Crystal; Space group; Case; Theory; Result
HfSeTe; -; 2D form, isotropic in-plane strain of +4.8%; DFT (PBE); "E_strain 34.93 meV/atom; mean in-plane stress (σxx + σyy)/2 (negative in compression) 2.680 N/m"
CaBi₂Pb; P4/mmm, tetragonal; -; r2SCAN meta-GGA; V/N 31 Å³/atom
Al3PAs2; P3m1; -; GFN1-xTB (tight binding); lowest zone-center optical phonon frequency (negative if imaginary) 36.93 1/cm
W₂MoVS₈; Pmm2, orthorhombic; -; GFN1-xTB (tight binding); "DOS near EF (about ±0.4 eV) 0.384 states/eV per atom; Hill shear modulus 26.31 GPa; isotropic Young's modulus in the Voigt–Reuss–Hill (VRH) scheme 67.61 GPa; Voigt-Reuss-Hill Poisson ratio ν_VRH 0.285"
Ta₂W₂CN₃; P3m1, trigonal; -; DFT (PBE); heat of formation -0.4 eV/atom
Fe₂CoPtB₂; Fmm2, orthorhombic; -; DFT-LDA; maximum site-projected spin moment 1.674 Bohr magnetons
CaHfAs₂; R3̄m, rhombohedral; biaxially strained by +1% in the (0001) plane; DFT (PBEsol); "DOS near EF (about ±0.2 eV) 0.158 states/eV per atom; mean Fermi speed 6.197 10⁵ m/s; E_strain 1.790 meV/atom; half-trace of the in-plane stress tensor (compression negative) 1.343 GPa"
ordered KCl₀.₇₅Br₀.₂₅; Pmmm, orthorhombic; biaxially strained by +2.4% in the (010) plane; DFT-LDA; "distance from potassium to the furthest atom in its first coordination sphere 3.784 Å; ε⊥ (normal to the (010) plane) -1.932 %"